DFT results

When monoclinic Ag1 Ga1 O8 Se2 (space group C2/m) ((001) in-plane biaxial strain of -3%) is calculated with MACE-MPA-0 (machine-learned potential), the strain-induced change in total energy is 10.05 meV atom⁻¹ and the half-trace of the in-plane stress tensor (compression negative) is -3.643 GPa. When CaScP (space group P4/nmm) is calculated with r²SCAN, the ΔHf is -1.08 eV/atom. When cubic Mo1 Ni2 (space group Fd-3m) is calculated with PET-OMat-S (machine-learned potential), the longitudinal wave velocity of the polycrystalline aggregate is 6.284 km/s, the polycrystalline shear wave velocity is 3.419 km/s and the θD^el is 493.7 K. When Zr6NiGa2 (space group P-62m) (at 6 GPa) is calculated with HSE12s (remark: doubtful: the k-mesh, or the interpolation on it, may be too coarse), the N(E) within ~0.2 eV of EF is 0.923 states/eV per atom. We ran rev-vdW-DF2 on 2H-stannic sulfide ([0001]–[11-20] shear strain: +2.4%) and found that its strain-induced change in total energy is 0.426 meV atom⁻¹ and its σ_shear is 0.247 GPa. We ran r²SCAN on tetragonal C1 Hf4 N3 (space group P4/mmm) and found that its V/N is 11.8 Å^3/atom. We ran r²SCAN on triclinic Cs1 H4 Rb3 Se4 (space group P1) (uniaxially strained by -1% along [100]) and found that its V/N is 30.5 Å^3/atom. When cubic Ba1 Mg1 Zn2 (space group Fm-3m) is calculated with r²SCAN, the a-axis length is 7.436 Å, the ρ_calc is 4.724 g/cm³ and the mean nearest-neighbour distance is 3.220 Å. We ran GGA-PBEsol on tetragonal Fe1 Mn4 Ni4 (space group I4/mmm) (remark: not the ground state; doubtful) and found that its N(E) within ~0.4 eV of EF is 1.268 states/eV per atom and its largest on-site spin moment is 1.946 μ_B. When cubic Ge1 O6 Si1 Sr2 (space group Fm-3m) is calculated with RPA@r²SCAN, the ΔHf is -2.78 eV/atom. When Sr4AlGa3O10 (space group Fmm2) (on the lattice of Ca4AlGa3O10) is calculated with GGA-PBEsol, the minimum optical phonon frequency ω_min at the Γ point (imaginary modes negative) is 125.2 1/cm, the mean high-frequency relative permittivity is 3.868 and the polarization-averaged long-wavelength refractive index is 1.967. We ran HSE06 on orthorhombic N2 V1 Zr3 (space group Amm2) and found that its theoretical band-gap energy is 0.00 eV.